Computed values

DFT-PBEsol predicts that a neutral Sr-on-Al antisite in double perovskite Sr2AlTaO6 [Fm-3m] (40-atom cell, from the pure elements) has an energy of formation of 7.51 eV. DFT-PBE gives neutral boron in an interstitial position in antifluorite magnesium germanide (24-site supercell, μ_Mg at the Mg-rich limit) (remark: doubtful: it includes the strain energy of another functional's geometry) an energy of formation of 3.08 eV. TPSS predicts that a neutral vacancy on the selenium sublattice in LiSbSe2 [No. 166] (28 atoms per supercell, pure elements as reference) has an energy of formation of 1.79 eV. DFT-PBEsol predicts that a neutral vacancy on the arsenic sublattice in AgAs2NiSr [No. 119] ((001) biaxial strain ε = +2%, 25-atom cell, relative to the pure elements) has an energy of formation of 0.54 eV.